Simulation summary

When B_Si in β-silicon carbide (q = -1, no scattering by free electrons or holes) is calculated with r2SCAN + T-matrix and Boltzmann transport (remark: this method missed its lab check on dopants that give free carriers; the defect's scattering is probably a little low), the threshold defect concentration (lowering the lattice thermal conductivity at 300 K by 10%) is 4.7e+19 cm⁻³ and the threshold defect concentration (lowering the lattice thermal conductivity at 300 K by 50%) is 9.6e+20 cm⁻³.
When Y_C in carbon in Fd-3m (q = -1, no scattering by free electrons or holes) is calculated with PBEsol (partly with r2SCAN force constants) + T-matrix and Boltzmann transport (remark: the same calculation in r2SCAN missed its lab check on dopants that give free carriers; from a small supercell, whose images affect the defect strongly), the threshold defect concentration (lowering the lattice thermal conductivity at 300 K by 10%) is 1.1e+18 cm⁻³ and the threshold defect concentration (lowering the lattice thermal conductivity at 300 K by 50%) is 1.5e+19 cm⁻³.
We ran HSE06 (partly with r2SCAN force constants) + T-matrix and Boltzmann transport on Cu on Al's site in zinc-blende AlAs in F-43m (charge -2, no free-carrier scattering) (remark: the same calculation in r2SCAN missed its lab check on dopants that give free carriers; the defect's scattering is probably a little low) and found that its threshold defect concentration (lowering the lattice thermal conductivity at 300 K by 10%) is 3.7e+18 cm⁻³ and its threshold defect concentration (lowering the lattice thermal conductivity at 300 K by 50%) is 5.8e+19 cm⁻³.
When Y_Si in beta-silicon nitride (charge state -1, free-carrier scattering neglected, directionally averaged) is calculated with PBEsol (partly with r2SCAN force constants) + T-matrix and Boltzmann transport (remark: the same calculation in r2SCAN missed its lab check on dopants that give free carriers; the defect's scattering is probably a little low; this method makes the pure crystal's conductivity far too high; a defect's relative effect may be much too large), the threshold defect concentration (lowering the lattice thermal conductivity at 300 K by 10%) is 1.9e+18 cm⁻³ and the threshold defect concentration (lowering the lattice thermal conductivity at 300 K by 50%) is 2.9e+19 cm⁻³.
We ran r2SCAN + T-matrix and Boltzmann transport on Ni on Al's site in α-Al2O3 in R-3c (charge +1, no free-carrier scattering, averaged over directions) (remark: this method missed its lab check on dopants that give free carriers; the defect's scattering is probably a little low) and found that its threshold defect concentration (lowering the lattice thermal conductivity at 300 K by 10%) is 1.1e+20 cm⁻³.
When Sn_B in c-boron nitride (q = +1, no scattering by free electrons or holes) is calculated with r2SCAN + T-matrix and Boltzmann transport (remark: this method missed its lab check on dopants that give free carriers; the defect's scattering is probably a little low), the threshold defect concentration (lowering the lattice thermal conductivity at 300 K by 10%) is 2.7e+18 cm⁻³ and the threshold defect concentration (lowering the lattice thermal conductivity at 300 K by 50%) is 5e+19 cm⁻³.
We ran HSE06 (partly with r2SCAN force constants) + T-matrix and Boltzmann transport on interstitial Cu in zinc-blende GaP in F-43m (charge +1, no free-carrier scattering) (remark: the same calculation in r2SCAN missed its lab check on dopants that give free carriers; the defect's scattering is probably a little low; may not be converged in the phonon mesh) and found that its threshold defect concentration (lowering the lattice thermal conductivity at 300 K by 10%) is 9.5e+17 cm⁻³ and its threshold defect concentration (lowering the lattice thermal conductivity at 300 K by 50%) is 2.7e+19 cm⁻³.
We ran r2SCAN + T-matrix and Boltzmann transport on Bi_Ge in zinc-blende GeSi (ordered structure, +1 charge state, electron-phonon scattering neglected) (remark: this method missed its lab check on dopants that give free carriers; the real, disordered material conducts heat much less well) and found that its threshold defect concentration (lowering the lattice thermal conductivity at 300 K by 10%) is 1e+18 cm⁻³ and its threshold defect concentration (lowering the lattice thermal conductivity at 300 K by 50%) is 3.2e+19 cm⁻³.